{"formula": "Mg2Ge", "case": "thin film exposing the (111) face, ≈11 Å thick, Mg → Ca substitution at the outermost Mg sites", "xc": "rSCAN", "ionization energy [eV]": 2.16}
{"formula": "δ-GaSe", "sg": "P6_3mc, #186", "case": "atomically thin sheet, number of layers: 3", "xc": "LDA", "ionization energy [eV]": 5.54, "measured": "GaSe (phase not stated): ionisation energy 5.4 eV"}
{"formula": "W3MoS8", "sg": "Pmm2", "xc": "PBE+D3(BJ)", "lattice parameter a [angstrom]": 3.152, "lattice parameter b [angstrom]": 12.12, "c-axis lattice parameter [angstrom]": 5.460}
{"formula": "HfPt2Se5Te", "sg": "Cm, #8", "xc": "PET-OMat-S (machine-learned potential)", "remark": "doubtful: it relaxed to a cell whose proportions differ from the given one's by over 8%", "bulk modulus [GPa]": 16}
{"formula": "BiSbSeTe2", "case": "atomically thin sheet", "xc": "PW91", "calculated energy gap [eV]": 0.75}
{"formula": "TaMo3Se8", "sg": "Cm", "case": "sheet, 2 layers", "xc": "vdW-DF-C09", "density of states N(E) averaged over approximately EF ± 0.2 eV [states/eV per atom]": 0.382}
{"formula": "Sc2AlN3", "sg": "Immm", "case": "(001) surface, 18.3 Å film", "xc": "WC", "electron affinity [eV]": 2.72}
{"formula": "PbSiGe2", "sg": "P-4m2", "case": "Ga substituting for Pb, 12.5% Ga", "xc": "AM05", "remark": "doubtful", "density of states N(E) averaged over approximately EF ± 0.4 eV [states/eV per atom]": 0.154}
{"formula": "TeS3", "sg": "Im-3m, #229", "case": "point defect I_Te, site fraction 1/8", "xc": "LDA", "density of states N(E) averaged over approximately EF ± 0.4 eV [states/eV per atom]": 0.583}
{"formula": "ordered SnS1.25Te0.75", "sg": "R3m, #160", "xc": "r2SCAN", "density of states N(E) averaged over approximately EF ± 0.4 eV [states/eV per atom]": 0.163, "Hill-averaged shear modulus GH [GPa]": 18.06, "Hill-averaged Young's modulus [GPa]": 46.56, "C11 [GPa]": 64.56, "C12 [GPa]": 30.66, "C13 [GPa]": 18.85}
{"formula": "Ag3NbTeS3", "sg": "R3m, #160", "xc": "PBEsol", "relative permittivity εr (electronic contribution, averaged over directions)": 6.049, "orientationally averaged refractive index in the long-wavelength limit": 2.459}
{"formula": "WGeSi", "sg": "I4mm", "case": "(100) surface, 4.9 Å film", "xc": "r2SCAN", "density of states N(E) averaged over approximately EF ± 0.2 eV [states/eV per atom]": 0.426}
{"formula": "Ta2O5", "sg": "Pmmn", "case": "(010) surface, 6.5 Å film", "xc": "AM05", "remark": "doubtful: it includes the strain energy of another functional's geometry", "surface energy per unit area [J m⁻²]": 0.74}
{"formula": "zinc-blende AlP", "case": "(110) face, film thickness 9.7 Å", "xc": "WC", "ionization energy [eV]": 5.70}
{"formula": "Rb2PdBiAs", "sg": "Amm2, #38", "xc": "LDA", "enthalpy of formation [eV atom⁻¹]": -0.46}
{"formula": "ScAl5N6", "sg": "R3, #146", "xc": "HSE06", "calculated largest gap near EF [eV]": 5.226, "calculated occupied-unoccupied gap [eV]": 5.226}
{"formula": "delta′-NbN", "sg": "P6_3/mmc, #194", "case": "(10-10) face, film thickness 5.1 Å", "xc": "PBEsol", "WF [eV]": 3.60, "measured": "NbN (phase not stated): work function 3.92 eV"}
{"formula": "Hf2ZrCN2", "sg": "P3m1, #156", "case": "point defect Mo_Hf (next to 3 C and 3 N), site fraction 1/8", "xc": "r2SCAN", "lattice parameter a [angstrom]": 3.238, "c-axis lattice parameter [angstrom]": 7.905, "⟨dNN⟩ (dopant site, 6-fold coordination) [angstrom]": 2.315, "relative change in mean atomic volume [%]": -1.133}
{"formula": "ScCl3", "sg": "R-3, #148", "xc": "PBE+D3(BJ)", "enthalpy of formation [eV atom⁻¹]": -2.24, "measured": "formation enthalpy -944.8 kJ/mol (single crystal, 298 K)"}
{"formula": "Pb2ZrTiO6", "sg": "P4mm", "xc": "r²SCAN0", "calculated largest gap near EF [eV]": 4.097, "calculated occupied-unoccupied gap [eV]": 4.097}
{"formula": "zinc-blende ZnSe", "sg": "F-43m", "case": "(110) surface, 12.0 Å film", "xc": "PBE", "surface energy per unit area [J m⁻²]": 0.38, "measured": "surface energy 0.6 J/m² ((110) face, fracture energy, fracture experiments)"}
{"formula": "GdY2N3", "sg": "P-3m1", "case": "(11-20) surface, 6.9 Å film", "xc": "PBEsol", "mean nearest-neighbour distance [angstrom]": 2.221, "film thickness t from the outermost nuclear positions [angstrom]": 5.085, "min. internuclear distance [angstrom]": 2.207}
{"formula": "CoNiAl2", "sg": "P21", "xc": "PBEsol", "density of states N(E) averaged over approximately EF ± 0.2 eV [states/eV per atom]": 0.767}
{"formula": "CaMg2Bi2", "sg": "P-3m1, #164", "xc": "HSE06@PBE", "calculated direct band gap [eV]": 1.174}